CuZnNiF6 [P42nm] was studied in r²SCAN+U and HSE06, where its high-frequency relative permittivity equals 2.44, its ionic contribution to the dielectric constant equals 3.68, its index of refraction (n) equals 1.56, its birefringence equals 0.013, its optical reflectivity at photon energies below Eg equals 0.048 and its clamped-ion polarisability equals 7.82 Å³ per formula unit. Within HSE, rhombohedral CaAl2Sb2O7 [R32] is found to have a high-frequency relative permittivity of 3.31, an index of refraction (n) of 1.82, a birefringence of 0.144, an optical reflectivity at photon energies below Eg of 0.084 and a clamped-ion polarisability of 18.9 Å³ per formula unit. tetragonal LaAgOSe [P4/nmm] was studied in r²SCAN, where its high-frequency relative permittivity equals 6.72, its ionic contribution to the dielectric constant equals 15.1, its index of refraction (n) equals 2.59, its birefringence equals 0.071, its optical reflectivity at photon energies below Eg equals 0.196 and its clamped-ion polarisability equals 12.6 Å³ per formula unit. NaPrO2 [I41/amd] was studied in HSE, where its high-frequency relative permittivity equals 3.47, its index of refraction (n) equals 1.86, its birefringence equals 0.011, its optical reflectivity at photon energies below Eg equals 0.091 and its clamped-ion polarisability equals 6.87 Å³ per formula unit. Within HSE, monoclinic Ba2PrRuO6 [C2/m] is found to have a high-frequency relative permittivity of 5.03, an index of refraction (n) of 2.24, a birefringence of 0.010, an optical reflectivity at photon energies below Eg of 0.147 and a clamped-ion polarisability of 21.3 Å³ per formula unit. YAgMgF6 [P42nm] was studied in HSE, where its high-frequency relative permittivity equals 2.17, its index of refraction (n) equals 1.47, its birefringence equals 0.031, its optical reflectivity at photon energies below Eg equals 0.036 and its clamped-ion polarisability equals 8.78 Å³ per formula unit. Within HSE, cubic Mg3ZnTe4 [P-43m] is found to have a high-frequency relative permittivity of 5.50, an index of refraction (n) of 2.35, a birefringence of 0.000, an optical reflectivity at photon energies below Eg of 0.162 and a clamped-ion polarisability of 36.7 Å³ per formula unit. rhombohedral CaBi2ZrO6 [R3] was studied in HSE, where its high-frequency relative permittivity equals 4.79, its index of refraction (n) equals 2.19, its birefringence equals 0.059, its optical reflectivity at photon energies below Eg equals 0.139 and its clamped-ion polarisability equals 20.1 Å³ per formula unit. orthorhombic PdP2O6 [Pmna] was studied in HSE, where its high-frequency relative permittivity equals 2.83, its index of refraction (n) equals 1.68, its birefringence equals 0.196, its optical reflectivity at photon energies below Eg equals 0.065 and its clamped-ion polarisability equals 11.0 Å³ per formula unit. Within HSE, monoclinic BaCaPtO3 [C2/m] is found to have a high-frequency relative permittivity of 5.03, an index of refraction (n) of 2.24, a birefringence of 0.194, an optical reflectivity at photon energies below Eg of 0.147 and a clamped-ion polarisability of 12.7 Å³ per formula unit. Within HSE, hexagonal lanthanum indate [P6_3/mmc] is found to have a high-frequency relative permittivity of 3.91, an index of refraction (n) of 1.98, a birefringence of 0.018, an optical reflectivity at photon energies below Eg of 0.108 and a clamped-ion polarisability of 9.23 Å³ per formula unit. K2PtBr4 [P4/mmm] was studied in HSE, where its high-frequency relative permittivity equals 2.95, its index of refraction (n) equals 1.72, its birefringence equals 0.183, its optical reflectivity at photon energies below Eg equals 0.070 and its clamped-ion polarisability equals 21.4 Å³ per formula unit. Within r²SCAN, tetragonal LiCa2C3H [P4/mbm] is found to have a high-frequency relative permittivity of 6.23, an ionic contribution to the dielectric constant of 28.5, an index of refraction (n) of 2.50, a birefringence of 0.232, an optical reflectivity at photon energies below Eg of 0.183 and a clamped-ion polarisability of 13.1 Å³ per formula unit. Within r²SCAN, rhombohedral ZnPdF6 [R-3] is found to have a high-frequency relative permittivity of 3.56, an ionic contribution to the dielectric constant of 2.78, an index of refraction (n) of 1.89, a birefringence of 0.067, an optical reflectivity at photon energies below Eg of 0.094 and a clamped-ion polarisability of 10.6 Å³ per formula unit. rhombohedral AgRuF6 [R-3] was studied in r²SCAN and HSE06, where its high-frequency relative permittivity equals 3.38, its ionic contribution to the dielectric constant equals 1.82, its index of refraction (n) equals 1.84, its birefringence equals 0.089, its optical reflectivity at photon energies below Eg equals 0.087 and its clamped-ion polarisability equals 12.4 Å³ per formula unit. triclinic AgScCr2O8·2H2O [P-1] was studied in HSE, where its high-frequency relative permittivity equals 3.64, its index of refraction (n) equals 1.91, its birefringence equals 0.129, its optical reflectivity at photon energies below Eg equals 0.097 and its clamped-ion polarisability equals 22.4 Å³ per formula unit.